Sc₂ZrCd₂B₄ (P-3m1); DFT (r2SCAN); formation energy: -0.71 eV/atom
B₇C₂N₇ (Cm); DFT (r2SCAN); density: 2.21 g/cm³; energy above competing phases: 54 meV/atom; cohesive energy: 6.91 eV/atom
As₂P₂S₇ (P2₁/c), Ge incorporated on the As sublattice (Ge_As); r2SCAN+rVV10, against HSE06's band edges; defect's deepest level, from the nearer band edge: 1.46 eV; defect's donor level, below the conduction-band bottom: 1.83 eV; dopant acceptor level above the valence-band top: 1.46 eV
La₂Bi₄Al₃Ir₃O₁₈ (01-12) (P-3); DFT (r2SCAN); ionization energy: 4.16 eV
B-Ta₂O₅ (100); DFT (r2SCAN); adsorption energy of whole CH4 in r2SCAN: -0.14 eV
BaHgPF (P4/nmm); r2SCAN+rVV10; net magnetic moment: 0.00 μB/atom
GaSeBr (P3m1), (10-12) surface; r2SCAN+D4; surface energy: 0.34 J/m2
SrGaThTaN3 (Cmcm); DFT (r2SCAN); bulk modulus: 125 GPa
RaAcS₂ (I4₁/amd); DFT (r2SCAN); volume: 31.7 Å³/atom
FeNi6Si (Fm-3m); DFT (r2SCAN); largest atomic moment: 3.23 μB; magnetisation: 0.83 T; size of the spin polarisation at Fermi level: 59 %; lead of parallel spins over the best other order: 28 meV per magnetic atom
Sn₂GeO₆ (201) (P4₂/mnm); r2SCAN+rVV10; surface energy: 1.68 J/m2
BiMg₂AlO₆ (R3), ion: Cu, by: interstitial, directions: 1; HSE06 (on a learned potential's structures, which DFT didn't relax again where its forces were small, with any size correction from that potential's own relaxations, and in HSE06's lattice) (remark: here with no correction for the supercell's size); migration barrier for interstitial Cu along the easiest path, by HSE06: 0.96 eV
Cs₂La₂S₃ (R-3m); rev-vdW-DF2; density: 4.21 g/cm³; energy above competing phases: 31 meV/atom; states at Fermi level: 0.45 per eV per atom
LiCrF₆ (Pna2₁); r2SCAN+U+rVV10; volume: 11.7 Å³/atom
Dy₂O₃ (Pbcn); DFT (r2SCAN); electronic permittivity by r2SCAN: 4.05; vs measured: Dy2O3 (Ia-3): electronic permittivity 3.42 (optical region, evaporated thin film)
Al2TaS6 (P-31m), (2-1-12) surface; r2SCAN+D4; work function: 6.11 eV